First-principles data

| formula | system | functional | remark | result |
|---|---|---|---|---|
| gas-phase dissociative electron attachment e⁻ + MoCpF → MoCp⁻ + F | - | CCSD(T)//ωB97X-D3(BJ) | not checked against measurements; some of this molecule's thresholds have a large triples correction | thermodynamic threshold energy at 0 K 5.46 eV |
| Si-terminated bare CoSi2(111) surface (outermost trilayer Si-Co-Si) | O atom (in C2CoNO3; bonded to C; one of 2 alike) of reacted Co(CO)3(NO) (split into C2CoNO3 (on Co and Si) and CO (on Co)), areal coverage of 0.91 per square nanometer | RPBE ΔSCF on r2SCAN+rVV10 geometries | not checked against measurements; other products may be lower | chemical shift of the oxygen 1s binding energy relative to oxygen bonded to carbon in Co(CO)3(NO) vapour, corrected by adding the work function of the adsorbate-free surface -2.18 eV |
| gas-phase reaction MoF5(NCO) → MoF5 + NCO | - | CCSD(T)//PBE0-D3(BJ) | not checked against measurements | bond strength as the dissociation enthalpy at T = 298 K 230.6 kJ/mol |
| clean Ge(001)-2×1 | reaction BH3(g) → BH2* + H* (dissociative adsorption; BH2 goes to the Ge atom and H to the Ga atom) at the two atoms of one dimer (bare Ge and bare Ga), 2.56 nm² cell | r2SCAN+rVV10 | - | zero-point energy correction to the activation energy from the adsorbed state -0.08 eV; ZPE(TS) − ZPE(separated reactants) 0.01 eV; ZPE shift of the initial-state adsorption energy (before reaction) 0.09 eV; zero-point vibrational energy (ZPVE) correction to the reaction energy of the product relative to the separated reactants 0.03 eV |